First-principles data

With r2SCAN+rVV10+SOC, we obtain for the neutral H interstitial (H_i) in Zr2Ta2WC5 (No. 12) (30-atom simulation cell, with respect to the elemental phases) (remark: doubtful: it includes the strain energy of another functional's geometry) a formation energy of 1.53 eV.

With GW (G0W0@r2SCAN), we obtain for CaPdO3 (No. 63) a computed largest gap near EF of 2.088 eV and a computed E_LUMO − E_HOMO of 2.088 eV.

Calculations on an atomically thin sheet of low-temperature CrI3 (1 ML) with rVV10 yield a cleaving energy of 0.29 J/m².

Calculations on the (010) surface of SrHOBr (C2/m) (10.6 Å film) with r2SCAN+D3(BJ) yield a γ_surf of 0.55 J/m².

With rVV10, we obtain for MnNiCl6 (No. 162) a highest spin moment of any atom of 2.722 μB.

Calculations on a Ba3Sc2Bi4(010) slab (No. 12) (9.9 Å thin film) with HSE06 yield a computed bandgap of 0.67 eV.

With r2SCAN+rVV10, we obtain for a neutral O monovacancy (VO) (next to 1 Al, 1 Ga and 2 Ni) in NiGaAlO4 (No. 74) (28 atoms per supercell) (remark: not the ground state) a total spin magnetic moment of the cell of 8 μB and a highest spin moment of any atom of 1.657 μB.

Calculations on an atomically thin sheet of PtTe2 (No. 186) (2 layers thick) with r2SCAN+D3(BJ) yield a cleaving energy of 0.52 J/m².

Calculations on Sn3SiGe2N8 (Cm) with r2SCAN yield an electron band mass of 0.17 m₀.

Calculations on FeAuSb4 (No. 14) with HSE06 (remark: doubtful: it includes the strain energy of another functional's geometry) yield a formation enthalpy of 0.16 eV per atom.

Calculations on a CaCo2Si2N(100) slab (No. 139) (7.4 Å thin film) with r2SCAN yield a work function Φ of 4.33 eV.

Calculations on Mo6PtAg (No. 200) with LDA yield a mean density of states in a window of roughly ±0.4 eV centred on EF of 0.932 states/eV per atom.

With PBEsol, we obtain for a PuTe2(101) slab (No. 129) (7.8 Å thin film) a total magnetic moment per atom of 1.67 μB/atom.

With r2SCAN, we obtain for CuAgSiSe3 (No. 1) an energy relative to the composition-weighted average of Cu2SiSe3 and Ag2SiSe3 in their Cm forms of 1.040 meV per atom.

With SCAN+rVV10, we obtain for a neutral Hf-on-Ir antisite defect (HfIr) in HfTiFeIr (No. 216) (32 atoms per supercell) a mean density of states in a window of roughly ±0.4 eV centred on EF of 0.580 states/eV per atom, a spin polarization ratio near the Fermi energy of 24.47 %, a total spin magnetic moment of the cell of 8.817 μB and a highest spin moment of any atom of 1.729 μB.

With HSE06, we obtain for a N atom occupying an O lattice site (NO) in Nb2O2F3 (No. 15) (substituted fraction x = 1/8) (remark: doubtful: a missing or small moment may come from starting with too little spin, or none) a substitution energy E_sub of 2.87 eV.

With BEEF-vdW, we obtain for a thin film exposing the (110) face of YScIrZn (around 10 angstroms thick, outermost scandium swapped out for hafnium) a mean density of states in a window of roughly ±0.2 eV centred on EF of 0.725 states/eV per atom.

With PET-MAD-S 1.6 (machine-learned potential), we obtain for In6AlGaSe6S2 (No. 1) (remark: doubtful: it includes the strain energy of another functional's geometry) an energy relative to the composition-weighted average of In3GaSe3S and In3AlSe3S in their Cm forms of -0.626 meV per atom.

With HSE06, we obtain for the (0001) surface of KCaBr3 (R-3) (14.3 Å film) a conduction band minimum below the vacuum level of 2.70 eV.

Calculations on TiV3C2P2 (No. 156) with PET-MAD-S 1.6 (machine-learned potential) (remark: without LO-TO splitting) yield a highest-frequency Γ mode without LO–TO splitting of 620 1/cm.

With PBEsol, we obtain for BeHg3Te2S2 (No. 35) a mass density of 7.345 g/cm^3, an average distance from each atom to its closest neighbor of 2.387 Å, a lattice parameter a of 8.369 Å, a cell parameter along the b axis of 8.567 Å, a c lattice constant of 5.866 Å and an average distance from Te to the nearest atom of 2.488 Å.

With r2SCAN, we obtain for a Ca3PdIn3Ge2(10-10) slab (No. 189) (18.9 Å thin film) (remark: doubtful) a mean density of states in a window of roughly ±0.2 eV centred on EF of 0.408 states/eV per atom.

With r2SCAN, we obtain for a Sc4AsSe4(110) slab (No. 87) (6.0 Å thin film) a mean density of states in a window of roughly ±0.2 eV centred on EF of 0.664 states/eV per atom.

With PET-OMat-S (machine-learned potential), we obtain for a Ti3TaCoAl5(110) slab (No. 99) (4.0 Å thin film) a γ_surf of 1.67 J/m².